Simulation summary

- 4H-SiC in P63mc, B on Si's site, 4H polytype, hexagonal (h) Si site, charge -1, no free-carrier scattering, 1e20 defects/cm³, averaged over directions: r2SCAN + T-matrix and Boltzmann transport (remark: this method missed its lab check on dopants that give free carriers; the defect's scattering is probably a little low) lattice thermal conductivity at 300 K with a boundary scattering length of 20 nm 28.7 W/(m K), lattice thermal conductivity at 300 K with a boundary scattering length of 100 nm 77.3 W/(m K), lattice thermal conductivity at 300 K with a boundary scattering length of 1000 nm 188 W/(m K)
- aluminum nitride AlN, Al vacancy, -3 charge state, excluding phonon scattering by free carriers, isotropic average: PBEsol (partly with r2SCAN force constants) + T-matrix and Boltzmann transport (remark: the same calculation in r2SCAN missed its lab check on dopants that give free carriers; the defect's scattering is probably a little low; a lower structure may have been missed; this charge state may not be the stable one; rough, as a distortion around the defect is nearly unstable) κ_ph (T = 300 K, n_def = 1 × 10¹⁷ cm⁻³) 312 W/(m K), phononic thermal conductivity at 300 K with 1 × 10¹⁸ defects per cubic centimeter 304 W/(m K), κ_ph (T = 300 K, n_def = 1 × 10¹⁹ cm⁻³) 251 W/(m K), κ_latt(300 K) at a defect concentration of 1×10²⁰ cm⁻³ 121 W/(m K), lattice part of the thermal conductivity at 300 K with 1 × 10²¹ defects per cm³ 36.3 W/(m K)
- magnesium oxide MgO, O vacancy, 1×10²⁰ cm⁻³ of defects in the +2 charge state, neglecting phonon-carrier scattering: HSE06 (partly with r2SCAN force constants) + T-matrix and Boltzmann transport (remark: the same calculation in r2SCAN missed its lab check on dopants that give free carriers; the defect's scattering is probably a little low; a lower structure may have been missed; this charge state may not be the stable one) lattice thermal conductivity at 300 K with a boundary scattering length of 20 nm 16.5 W/(m K), lattice thermal conductivity at 300 K with a boundary scattering length of 100 nm 25.8 W/(m K), lattice thermal conductivity at 300 K with a boundary scattering length of 1000 nm 34.9 W/(m K)
- C in Fd-3m, interstitial W, neutral: PBEsol (partly with r2SCAN force constants) + T-matrix and Boltzmann transport (remark: the same calculation in r2SCAN missed its lab check; from a small supercell, whose images affect the defect strongly) κ_ph (T = 300 K, n_def = 1 × 10¹⁷ cm⁻³) 2270 W/(m K), phononic thermal conductivity at 300 K with 1 × 10¹⁸ defects per cubic centimeter 2030 W/(m K), κ_ph (T = 300 K, n_def = 1 × 10¹⁹ cm⁻³) 1230 W/(m K), κ_latt(300 K) at a defect concentration of 1×10²⁰ cm⁻³ 341 W/(m K)
- indium phosphide InP, point defect Ni_i, defect conc. 1E20/cm³, charge 0: PBEsol (partly with r2SCAN force constants) + T-matrix and Boltzmann transport (remark: the same calculation in r2SCAN missed its lab check) lattice thermal conductivity κ_L at 300 K with the defect modeled as a massless force-constant perturbation 24.7 W/(m K)
- zinc indium gallium oxide ZnInGaO4 in R3m, point defect Nb_Ga, ordered cell, q = +2, no phonon-electron scattering, n_def = 1e20 cm⁻³, isotropic average: r2SCAN + T-matrix and Boltzmann transport (remark: this method missed its lab check on dopants that give free carriers; the defect's scattering is probably a little low; the real, disordered material conducts heat much less well) κ_L (300 K, defect IFC perturbation only) 22.4 W/(m K)
- cubic BAs in F-43m, S on As's site, charge +1, no free-carrier scattering, 1e20 defects/cm³: r2SCAN + T-matrix and Boltzmann transport (remark: this method missed its lab check on dopants that give free carriers) lattice thermal conductivity κ_L at 300 K in the mass-only approximation for defect scattering 271 W/(m K), κ_L (300 K, defect IFC perturbation only) 570 W/(m K)
- gallium arsenide GaAs, point defect Ge_As, charge state -1, free-carrier scattering neglected: HSE06 (partly with r2SCAN force constants) + T-matrix and Boltzmann transport (remark: the same calculation in r2SCAN missed its lab check on dopants that give free carriers; the defect's scattering is probably a little low; the change in the bonds probably reaches beyond the atoms calculated) κ_ph (T = 300 K, n_def = 1 × 10¹⁷ cm⁻³) 46.2 W/(m K), phononic thermal conductivity at 300 K with 1 × 10¹⁸ defects per cubic centimeter 46.2 W/(m K), κ_ph (T = 300 K, n_def = 1 × 10¹⁹ cm⁻³) 45.8 W/(m K), κ_latt(300 K) at a defect concentration of 1×10²⁰ cm⁻³ 43.0 W/(m K), lattice part of the thermal conductivity at 300 K with 1 × 10²¹ defects per cm³ 31.6 W/(m K)
- bixbyite In2O3 in Ia-3, Ca on In's site, C2-symmetric In site, charge -1, no free-carrier scattering: r2SCAN + T-matrix and Boltzmann transport (remark: this method missed its lab check on dopants that give free carriers; the defect's scattering is probably a little low) κ_ph (T = 300 K, n_def = 1 × 10¹⁷ cm⁻³) 13.4 W/(m K), phononic thermal conductivity at 300 K with 1 × 10¹⁸ defects per cubic centimeter 13.4 W/(m K), κ_ph (T = 300 K, n_def = 1 × 10¹⁹ cm⁻³) 13.4 W/(m K), κ_latt(300 K) at a defect concentration of 1×10²⁰ cm⁻³ 12.8 W/(m K), lattice part of the thermal conductivity at 300 K with 1 × 10²¹ defects per cm³ 10.1 W/(m K)
- zinc-blende AlP in F-43m, W on Al's site, charge +1, 2 unpaired electrons, no free-carrier scattering, 1e20 defects/cm³: PBEsol (partly with r2SCAN force constants) + T-matrix and Boltzmann transport (remark: the same calculation in r2SCAN missed its lab check on dopants that give free carriers; the defect's scattering is probably a little low; leaves out scattering by the defect's spin or reorientation) κ_L (300 K, defect IFC perturbation only) 65.8 W/(m K)
- zincblende BP in F-43m, point defect Ge_B, 1×10²⁰ cm⁻³ of defects in the +1 charge state, neglecting phonon-carrier scattering: PBEsol (partly with r2SCAN force constants) + T-matrix and Boltzmann transport (remark: the same calculation in r2SCAN missed its lab check on dopants that give free carriers; from a small supercell, whose images affect the defect strongly) lattice thermal conductivity κ_L at 300 K in the mass-only approximation for defect scattering 174 W/(m K), κ_L (300 K, defect IFC perturbation only) 345 W/(m K)
- indium arsenide InAs, point defect F_As, 1×10²⁰ cm⁻³ defects in the +2 charge state, F displaced from the lattice site on relaxation, without phonon–carrier scattering: PBEsol (partly with r2SCAN force constants) + T-matrix and Boltzmann transport (remark: the same calculation in r2SCAN missed its lab check on dopants that give free carriers; the defect's scattering is probably a little low; the host's gap nearly or wholly closes in this functional; rough, as a distortion around the defect is nearly unstable) lattice thermal conductivity at 300 K with a boundary scattering length of 20 nm 2.12 W/(m K), lattice thermal conductivity at 300 K with a boundary scattering length of 100 nm 3.27 W/(m K), lattice thermal conductivity at 300 K with a boundary scattering length of 1000 nm 4.67 W/(m K)